* BiIn$_2$Se$_4$ (P4/nnc): r2SCAN+rVV10 computed band gap 1.95 eV
* CoAsS (Pca21), (010) surface, ending in S over Co: r²SCAN outer atoms move out from slab middle (S) -0.05 Å
* SrSnS$_3$ (Pnma), $\mathrm{Al_{Sn}}$ center: r2SCAN with HSE06 band edges transition level above valence band (0/-1) 0.45 eV, transition level below conduction band (0/-1) 1.16 eV
* 3R-MoTe$_2$, $\mathrm{H_{i}}$ center: r2SCAN+rVV10 with HSE06 band edges (remark: further charges may be stable) transition level above valence band (+1/0) 1.21 eV, transition level below conduction band (+1/0) 0.03 eV
* (100)-oriented Ti$_5$N$_2$ surface (C2/c), a half layer of Ti termination above Ti and N: r²SCAN outer atoms move out from slab middle (Ti) -0.27 Å
* SnTe$_3$O$_8$ (Ia$\bar{3}$), $\mathrm{H_{i}}$ center: DD-RSH-CAM transition level above valence band (+1/-1) 4.66 eV, transition level below conduction band (+1/-1) 1.15 eV
* rutile GeO2 (P42/mnm), N on O's site next to N on O's site: HSE06 transition level above valence band (+3/+2) 0.99 eV, transition level below conduction band (+3/+2) 2.75 eV, transition level above valence band (+2/0) 1.45 eV, transition level below conduction band (+2/0) 2.29 eV, transition level above valence band (0/-1) 2.15 eV, transition level below conduction band (0/-1) 1.59 eV
* Er$_2$HfS$_5$ (Pnma), $\mathrm{Hf_{i}}$ center, Δμ at the growth limit of lowest defect ΔH$_f$: r2SCAN with HSE06 band edges (remark: further charges may be stable) formation energy with Fermi level at valence band top (charge +4) -0.94 eV, formation energy with Fermi level at valence band top (charge +3) 0.01 eV, formation energy with Fermi level at valence band top (charge +2) 1.18 eV, formation energy with Fermi level at valence band top (charge +1) 2.78 eV
* Al2O3 (R-3c), La migration by the vacancy mechanism, corundum, on Al's site, paired with a vacancy of Al, charge -3: r²SCAN (remark: The lowest form has the vacancy as far from the guest as the definition allows, so they may repel, and be kept together only by the definition) migration barrier (in all three dimensions) 2.70 eV, top of the highest hop in which the guest moves 2.49 eV
* (001)-oriented Sr$_2$NbN$_3$ surface (C2/c), N termination above Sr, from the bulk band edges: r²SCAN ionization energy 4.40 eV
* (10$\bar{1}$1)-oriented La$_3$RhO$_6$ surface (R$\bar{3}$), a half layer of Rh termination above 2 O: r²SCAN surface energy 1.30 J/m2
* Nb$_x$Mo$_{1-x}$Pt (x = 0.5) (Pmma), random solid solution: r²SCAN energy of formation -0.54 eV/atom
* Y$_3$NiIr$_2$In$_3$ (P$\bar{6}$2m), dilute Al dopant: r²SCAN (remark: it replaces In) heat of solution at saturation 0.31 eV, change of volume -5.7 Å³ per solute atom
* (11$\bar{1}$)-oriented LiCoF$_4$ surface (P2$_1$/c), F termination above LiCoF$_2$: r2SCAN+U surface energy 0.53 J/m2
* Ca(H$_2$SO$_4$)$_2$(HSO$_4$)$_2$ (P$\bar{1}$): r2SCAN+rVV10 computed least direct gap 6.78 eV
* sulvanite-type Cu$_3$TaTe$_4$, $\mathrm{Te_{i}}$ center, Δμ at the growth limit of lowest defect ΔH$_f$: r2SCAN+rVV10 with HSE06 band edges (remark: further charges may be stable) formation energy with Fermi level at valence band top (charge +1) 1.95 eV, formation energy with Fermi level at valence band top (charge 0) 2.60 eV, formation energy with Fermi level at valence band top (charge -1) 4.39 eV, formation energy with Fermi level at valence band top (charge -2) 6.78 eV
* Ta3N5 (Cmcm), Fe on Ta's site, site 8f at 0 0.13 0.56: r2SCAN with HSE06 band edges (remark: further charges may be stable) emission width at 300 K (hole capture at charge -2) 0.46 eV
* (001)-oriented Sc$_4$TeS$_2$ surface (Cmcm), Sc termination above S, Sc and S: r²SCAN work function 3.11 eV
* (12$\bar{1}$)-oriented La$_3$VO$_5$(OH)$_3$ surface (P2$_1$/m), H (out of VOH) termination above O, H, O$_2$H, O, VO (out of VOH) and La: r2SCAN+U computed gap at face 1.72 eV
* Sn$_2$Sb$_2$Te$_4$S (P$\bar{3}$m1): HSE06 computed layer band gap 0.71 eV
* Ba6Te2Se3S (C2/m), (512) surface, ending in Ba2TeSe (out of Ba6Te2Se3S) over Ba4TeSe2S (out of Ba6Te2Se3S) and Ba6Te2Se3S, from the bulk band edges: r2SCAN+rVV10 electron affinity 2.62 eV
* Si$_2$Se$_3$S (Cm), $\mathrm{N_{Se}}$ center, position 2a, x/a = 0.37, y/b = 0, z/c = 0.09: r2SCAN+rVV10 with HSE06 band edges (remark: further charges may be stable) zero phonon line (electron capture at charge 0) 1.60 eV, relaxation energy (electron capture at charge 0) 0.67 eV, mean phonon energy (electron capture at charge 0) 50 meV, classical barrier to nonradiative capture (electron capture at charge 0) 0.32 eV, emission peak if radiative (electron capture at charge 0) 0.92 eV, emission width at 300 K (electron capture at charge 0) 0.50 eV
* BiTa$_3$O$_9$ (P2$_1$/m): r²SCAN volume 12.9 Å³/atom
* ZnGa$_2$SiAs$_4$ (I$\bar{4}$2m), $\mathrm{C_{As}}$ center, Δμ at the growth limit of lowest defect ΔH$_f$: r2SCAN with HSE06 band edges formation energy with Fermi level in mid gap 1.93 eV